## Co(iPr-dad)2 adsorbed on Si-terminated CoSi2(111), iPr-dad: 1,4-diisopropyl-1,4-diazabutadiene
detailed balance with unit sticking on optB88-vdW//rev-vdW-DF2 results
remark: the same calculation in rev-vdW-DF2 missed its lab check on binding energies
log10(k_d/s⁻¹) for desorption at 200 °C: 3.2
log10(k_d/s⁻¹) for desorption at 300 °C: 6.2
log10(k_d/s⁻¹) for desorption at 400 °C: 8.2

## Al(CH3)F2 on the Al/Co-terminated (110) surface of CoAl
detailed balance with unit sticking on rev-vdW-DF2 results
remark: this method missed its lab check on binding energies; some starts fell apart, so it may be short-lived
log10(k_d/s⁻¹) for desorption at 200 °C: 0.4
log10(k_d/s⁻¹) for desorption at 300 °C: 3.4
log10(k_d/s⁻¹) for desorption at 400 °C: 5.4

## MoO2I2/t-MoSi2(112) (Si-terminated)
detailed balance with unit sticking on optB88-vdW//rev-vdW-DF2 results
remark: the same calculation in rev-vdW-DF2 missed its lab check on binding energies; the surface itself rearranges; some starts fell apart, so it may be short-lived
log10(k_d/s⁻¹) for desorption at 200 °C: -15.7
log10(k_d/s⁻¹) for desorption at 300 °C: -9.7
log10(k_d/s⁻¹) for desorption at 400 °C: -5.6

## CH3CH2CH3 adsorbed on the N-terminated (10-11) surface of ε-TaN
detailed balance with unit sticking on rev-vdW-DF2 results
remark: this method missed its lab check on binding energies
log10(k_d/s⁻¹) for desorption at 200 °C: 9.1
log10(k_d/s⁻¹) for desorption at 300 °C: 10.2
log10(k_d/s⁻¹) for desorption at 400 °C: 11.0